Simulation summary

With PET-OMat-S (machine-learned potential), we obtain for h-TiAl2 (+1.2% uniaxial strain along [100]) (remark: without LO-TO splitting) a top zone-centre optical mode of 345 cm^-1.

With DFT (PBE), we obtain for ZrVC2 (space group P4/mmm) a N(E) within ~0.2 eV of E_F of 0.493 states/eV per atom, an average Fermi velocity of 3.905 10⁵ m/s, an intraband plasma frequency ω_p (isotropic average) of 4.530 eV, a ħω_p,ab of 4.041 eV, a Drude ħω_p (c-axis component) of 5.378 eV and a ρ × λ (directional average) of 10.50 10⁻¹⁶ Ω m².

With LDA (VWN), we obtain for monoclinic ordered Ta0.5Nb0.5Mo (space group P2/m, #10) (+1.2% uniaxial strain along [100]) a N(E) within ~0.2 eV of E_F of 0.639 states/eV per atom and an average Fermi velocity of 6.267 10⁵ m/s.

With DFT (PBEsol), we obtain for trigonal ordered In0.5Al0.5N (space group P3m1, #156) (+1.5% biaxial strain in the (0001) plane) a length of lattice vector a of 3.365 Å, a cell parameter along the c axis of 10.74 Å, a D_calc of 5.353 g cm⁻³, a mean NN distance of 1.980 Å, a shortest In–neighbor distance in the first coordination shell of 2.101 Å and a maximum first-shell In–neighbour separation r_max of 2.195 Å.

With revPBE, we obtain for TaW2Mo2C5 (space group P3m1) (P3m1 order with 7% unlike pairs) (remark: doubtful: it includes the strain energy of another functional's geometry) an E_form of -0.20 eV/atom.

Calculations on hcp Hf (+0.75% biaxial strain in the (10-10) plane) with r2SCAN meta-GGA yield a frequency of the lowest Γ-point optical mode (negative values denote imaginary frequencies) of 85.69 cm^-1.

With PET-MAD-S 1.6 (machine-learned potential), we obtain for monoclinic ordered Ge1.5Si1.5N4 (space group Pm, #6) (+0.75% biaxial strain in the (100) plane) an energy relative to the unstrained structure of 1.561 meV atom⁻¹ and an average in-plane stress (tensile positive) of 2.949 GPa.

With r2SCAN meta-GGA, we obtain for Y2AlBN4 (space group Cm) (at 10 GPa) (remark: doubtful) a direction-averaged hole mass m_h (harmonic mean) of 1.920 m_e.

With DFT (PBEsol), we obtain for CaLa2FeO6 (space group R-3) (-0.5% uniaxial strain along [0001]) a cell volume per atom of 12.7 Å^3/atom.

Calculations on rhombohedral CoFe (space group R-3m, #166) (+0.75% uniaxial strain along [0001]) with DFT (PBEsol) yield an average Fermi velocity of 2.728 10⁵ m/s, a maximum spin magnetic moment on a single atom of 2.350 μB, an energy relative to the unstrained structure of 0.456 meV atom⁻¹ and a uniaxial stress (tension positive) of 2.052 GPa. As measured, unstrained Fe0.5Co0.5 (alloy) has an ordered moment of 2.9 μB (for Fe, neutron diffraction).

With DFT (PBEsol), we obtain for tetragonal Hg4S2TeSe (space group P-4m2, #115) (+1.2% biaxial strain in the (110) plane) an ε_zz (z normal to the (110) plane) of -1.821 %.

Calculations on Sr2HfMnO6 (space group I4/m) with DFT (PBEsol) yield a cell volume per atom of 12.2 Å^3/atom.